Simulation summary

At the optPBE-vdW level, Hf3TiSn8 in P422 shows a volume of 25 Å³ per atom.